DFT results

ordered W0.5Mo0.5SeTe (P3m1, trigonal), under +2.25% shear between [11-20] and [0001] | PBE+D3(BJ) (remark: doubtful: the differences between the cells may be largely numerical noise or rounding) | mean electron mass 0.47 m_e
ScLuO3 (P3m1, trigonal) | GGA-PBE | mean electron mass 1.03 m_e
Li2CsCl3 (Cmcm, orthorhombic) | r²SCAN | mean electron mass 0.45 m_e
SnSi4C5 (P3m1) | r²SCAN | mean electron mass 0.36 m_e
HfZrSn2O8 (P2) | GGA-PBEsol | mean electron mass 0.40 m_e
B1 PbS | PW91 | mean electron mass 0.15 m_e; vs lab value: electron mass 0.16 m_e (halite)
B3NP2 (Imm2, orthorhombic), (100) in-plane biaxial strain of +3%, no out-of-plane cell relaxation | GGA-PBEsol (remark: doubtful: the k-points may have missed a band edge, or a crossing of bands) | mean electron mass 0.37 m_e
ordered W0.5Mo0.5SSe (Pm, monoclinic) | vdW-DF-cx (remark: doubtful) | mean electron mass 0.56 m_e
GaAs, under +4.5% shear between [110] and [001] | GGA-PBEsol (remark: doubtful: the gap is so narrow that the bands may be inverted) | mean electron mass 0.02 m_e; vs lab value: unstrained GaAs (F-43m): electron mass 0.068 m_e (Γ valley)
Al3PAs2 (P3m1), +1.5% shear strain between [11-20] and [0001] | LDA (remark: doubtful) | mean electron mass 0.32 m_e
ordered Cd0.6Zn0.4S0.6Se0.4 (Cm, monoclinic), uniaxial strain ∥ [001]: +2.25%, transverse dimensions constant | optB88-vdW | mean electron mass 0.10 m_e
TaNbV2O10 (Pm) | r²SCAN (remark: doubtful) | mean electron mass 1.61 m_e